First-principles data

## Sr<sub>2</sub>CdBiAs (Cmc2<sub>1</sub>)
r2SCAN+rVV10 results
m*<sub>DOS</sub> (electrons): 0.091 m_0
effective density of states in the conduction band at 300 K: 6.8e+17 cm^-3
energy difference between the first and second conduction bands: 0.49 eV
m<sub>h</sub>*: 0.23 m_0
hole DOS mass m<sub>dh</sub>: 0.30 m_0
N<sub>v</sub> at 300 K: 4e+18 cm^-3

## BaPd<sub>2</sub>In (Pmmn)
r2SCAN meta-GGA results
bare Drude plasma energy: 4.28 eV
minimum unscreened ħω_p over polarizations: 2.14 eV
lowest bulk plasmon energy: 20.40 eV
plasmonic figure of merit −ε′/ε″ at 633 nm: 0.57
absorptance averaged over the solar spectrum in the opaque limit: 41 %
daylight transmittance of a 10 nm film: 43 %

## LiCuNpTe<sub>3</sub> (Pmma)
r2SCAN+rVV10 results
nearest-neighbour bond length d(Cu–Te): 2.61 Å
nearest-neighbour bond length d(Li–Te): 2.91 Å
nearest-neighbour bond length d(Np–Te): 3.03 Å

## Na<sub>4</sub>AlCr<sub>3</sub>O<sub>8</sub> (R-3m)
r2SCAN+U results
effective mass of holes in the a–b plane: 4.3 m_0
m<sub>h</sub>* (∥ c): 7.9 m_0

## LaSn2Sb2 (Cmcm)
r2SCAN+rVV10 results
5d-projected electron count per La site in the occupied bands: 2.2
centre of gravity of the occupied La 5d states with respect to the Fermi energy: -2.61 eV
4f-projected electron count per La site in the occupied bands: 0.2
centre of gravity of the occupied La 4f states with respect to the Fermi energy: -1.44 eV
5s-projected electron count per Sn site in the occupied bands: 1.7
centre of gravity of the occupied Sn 5s states with respect to the Fermi energy: -6.63 eV

## MgTaZn<sub>2</sub> (P4/mmm)
r2SCAN meta-GGA results
volume per atom: 16.1 A^3/atom

## K<sub>6</sub>Tl<sub>3</sub>Cl<sub>14</sub> (P3)
HSE06 hybrid DFT results
computed minimum vertical gap between the valence and conduction bands: 1.14 eV
bandgap calculated with spin–orbit coupling (SOC): 1.08 eV

## Y<sub>3</sub>NbO<sub>7</sub> (C222<sub>1</sub>)
r2SCAN meta-GGA results
conduction-band effective mass along c: 0.81 m_0
electron effective mass along [010]: 2.4 m_0
m<sub>e</sub>*[100]: 3.7 m_0

## Tl<sub>2</sub>PdBr<sub>2</sub>Cl<sub>2</sub> (Cmmm)
r2SCAN+rVV10 results
mean Bader charge on thallium atoms: 0.73 e
mean Bader charge on palladium atoms: 0.55 e
mean Bader charge on bromine atoms: -0.45 e
mean Bader charge on chlorine atoms: -0.55 e

## PuSi2 (I41/amd)
r2SCAN meta-GGA results
density of electronic states at ε<sub>F</sub>: 0.47 per eV per atom

## Ag<sub>5</sub>Sb (P-62m)
r2SCAN meta-GGA results
worst-axis ρ<sub>0λ</sub>: 14.3 ×10⁻¹⁶ Ω m²

## CuAlBr<sub>3</sub>Cl (P1)
r2SCAN+rVV10 results
hole effective mass m<sub>h</sub>* at 4° to the [110] axis: 6.6 m_0
hole effective mass m<sub>h</sub>* at 3° to the [1−10] axis: 17 m_0
hole effective mass at 3 degrees from the direction perpendicular to the ab plane: 35 m_0

## Rb<sub>4</sub>ClF<sub>3</sub> (Cmmm)
r2SCAN+rVV10 shifted to the HSE06 gap results
absorption threshold for vertical transitions at α = 1 μm⁻¹: 6.87 eV
computed absorption onset relative to the band gap: 0.19 eV
absorption threshold for vertical transitions at α = 10 μm⁻¹: 7.96 eV
optical absorption coefficient for vertical transitions at a wavelength of 589 nm: 0.00 per μm
theoretical maximum power conversion efficiency of a 0.5 μm thick solar cell from direct absorption: 0.0 %

## AgBi (P2<sub>1</sub>/m)
r2SCAN+rVV10 results
imaginary part of the dielectric constant due to interband transitions at 3 eV: 12
imaginary part of the dielectric constant due to interband transitions at 5 eV: 4.8

## CaIrZnSn (Amm2)
r2SCAN meta-GGA results
N(E<sub>F</sub>) with SOC: 0.47 per eV per atom

## Li<sub>2</sub>Ni(CO<sub>3</sub>)<sub>2</sub> (P2<sub>1</sub>/c)
r2SCAN+U results
magnetization M: 0.18 μB per atom